DFT results

r2SCAN+rVV10 predicts that anatase TiO₂ co-doped with 1 Y and 1 Ta on Ti sites per 8 formula units (lowest arrangement found, stress-free, space group P1, the ideal anatase cell's axes a ≤ b) (remark: this method missed its lab check; the cell is polar, so this may be a frozen ferroelectric's response) has a soft-mode frequency along the a axis of 137 cm⁻¹, a soft phonon frequency for polarization along b of 131 cm⁻¹, a soft-mode frequency along the c axis of 270 cm⁻¹, a soft-mode fraction of the ionic dielectric constant along a of 0.20, a soft-mode fraction of the ionic dielectric constant along b of 0.22 and a proportion of the ionic dielectric response along c arising from the soft phonon of 0.20.

PBEsol predicts that a chromium interstitial in InGaZnO₄ (indium gallium zinc oxide) (P2/m, no. 10) (with its cations ordered, in the lowest form on its migration path) (remark: depends on the cell's size; a rival form or path lies close; not checked against measurements) has a relaxation volume in charge state +3 with the Fermi level at the valence band maximum of 27.3 Å^3 and an Ω_rel for q = +3 with EF at the conduction-band minimum of 37.3 Å^3.

rev-vdW-DF2 predicts that a stack of two identically oriented WSi₂N₄ monolayers in the AbBcBbA BcCaCcB arrangement (sites lettered from the bottom, anions in capitals, doped by two symmetric gates, carriers at 300 K, atoms held fixed) (remark: not checked against measurements) has a fraction of carriers in layer 1 from the bottom at an electron density of 0.3×10¹³ cm⁻² of 0.05, a fraction of carriers in layer 2 from the bottom at an electron density of 0.3×10¹³ cm⁻² of 0.95, a fraction of carriers in layer 1 from the bottom at an electron density of 1×10¹³ cm⁻² of 0.26, a fraction of carriers in layer 2 from the bottom at an electron density of 1×10¹³ cm⁻² of 0.74, a fraction of carriers in layer 1 from the bottom at an electron density of 3×10¹³ cm⁻² of 0.40 and a fraction of carriers in layer 2 from the bottom at an electron density of 3×10¹³ cm⁻² of 0.60.

r2SCAN+rVV10//rev-vdW-DF2 gives an adlayer of SiCl on Ni-terminated δ-Ni2Si(100) (axes b < a < c) (1.05 nm² cell) (remark: not checked against measurements; at best metastable in rev-vdW-DF2) an average formation energy per adsorbate at a coverage of 11.5 nm⁻², relative to gas-phase SiH₄, HCl and H₂ of -1.31 eV.